{"compound": "SrCaTi2O6", "space_group": "I-42m", "system": "neutral Ca vacancy, 40-atom cell", "method": "DFT-PBEsol", "total spin moment ms of the cell [Bohr magnetons]": 0.005, "maximum local spin moment [Bohr magnetons]": 0.000}
{"compound": "Ir2AuZn3", "space_group": "Cmmm, #65", "system": "neutral antisite gold on the iridium sublattice (AuIr), periodic cell with 24 atoms", "method": "r2SCAN+SOC", "D(E) averaged from about 0.4 eV below to about 0.4 eV above EF [states/eV per atom]": 0.249}
{"compound": "RhBi2", "space_group": "P21/c", "system": "(001) surface, 9.3 Å film", "method": "mBEEF", "remark": "doubtful: it includes the strain energy of another functional's geometry", "surface energy σ [J/m2]": 0.72}
{"compound": "V4W3Mn", "space_group": "P4/mmm, #123", "system": "(110) face, thickness t = 6.4 Å", "method": "r2SCAN+rVV10", "D(E) averaged from about 0.2 eV below to about 0.2 eV above EF [states/eV per atom]": 1.078}
{"compound": "La2Co3RuGe4", "space_group": "P-4m2", "system": "neutral Ge vacancy (next to 2 Co and 2 Ru), 30-atom cell", "method": "PBEsol+DMFT", "largest lasting magnetic moment of any d shell in the paramagnetic regime [Bohr magnetons]": 0.416, "largest instantaneous d-shell magnetic moment [Bohr magnetons]": 1.536}
{"compound": "Rh3Cu", "space_group": "P-6m2, #187", "system": "(11-20) face, thickness t = 6.7 Å", "method": "hybrid DFT (HSE06)", "E_vac − EF [eV]": 4.67}
{"compound": "Co6Ga5Al", "space_group": "Cmmm, #65", "system": "(010) face, thickness t = 18.1 Å", "method": "DFT-PBEsol", "surface energy σ [J/m2]": 1.73}
{"compound": "HfTi2Ga2", "space_group": "P4/mbm, #127", "method": "HISS", "D(E) averaged from about 0.4 eV below to about 0.4 eV above EF [states/eV per atom]": 0.668, "arithmetic mean of the Voigt and Reuss shear moduli [GPa]": 99.13, "E_VRH [GPa]": 239.6, "elastic tensor component C11 [GPa]": 274.3, "elastic tensor component C12 [GPa]": 62.26, "elastic tensor component C13 [GPa]": 89.51}
{"compound": "rubidium carbodiimide", "space_group": "C2/m, #12", "system": "carbon-site boron (BC), 1 of 7 replaced", "method": "r2SCAN+rVV10", "total spin moment ms of the cell [Bohr magnetons]": 1, "maximum local spin moment [Bohr magnetons]": 0.278}
{"compound": "Ba2AgCu", "space_group": "R3m, #160", "system": "neutral vacancy on the barium sublattice (VBa) (site 1 of 2), 28-atom cell, chemical potentials of the pure elements", "method": "r2SCAN+SOC", "remark": "doubtful: it includes the strain energy of another functional's geometry", "E_form [eV]": 1.88}
{"compound": "MnFe3PtNi3", "space_group": "P4mm, #99", "system": "(110) face, thickness t = 3.7 Å", "method": "hybrid DFT (HSE06)", "E_vac − EF [eV]": 4.28}
{"compound": "HfMn2", "space_group": "P6_3/mmc, #194", "method": "DFT (r2SCAN)", "D(E) averaged from about 0.4 eV below to about 0.4 eV above EF [states/eV per atom]": 0.775, "degree of spin polarisation around EF [%]": 27.00, "maximum local spin moment [Bohr magnetons]": 2.458}
{"compound": "In2AlAsSb2", "space_group": "Pm, #6", "system": "neutral vacancy on the indium sublattice (VIn) (site 1 of 4), periodic cell with 24 atoms", "method": "DFT (r2SCAN)", "average outward displacement of the defect's nearest neighbors [Å]": -0.374, "maximum displacement of a host atom from its unrelaxed position [Å]": 0.414}
{"compound": "CaGa4", "space_group": "I4/mmm, #139", "system": "calcium-site lanthanum (LaCa), 1 of 9 replaced", "method": "DFT (r2SCAN)", "remark": "doubtful", "substitutional energy [eV]": -0.81}
{"compound": "rhombohedral BiAlO3", "space_group": "R3c, #161", "system": "aluminum-site gold (AuAl), 1 of 8 replaced", "method": "DFT (r2SCAN)", "substitutional energy [eV]": 10.46}
{"compound": "HfMn", "space_group": "Fd-3m, #227", "system": "hafnium-site yttrium (YHf), 1 of 12 replaced", "method": "DFT (r2SCAN)", "remark": "doubtful: two programs disagree under PBEsol", "D(E) averaged from about 0.4 eV below to about 0.4 eV above EF [states/eV per atom]": 0.859, "maximum local spin moment [Bohr magnetons]": 3.467}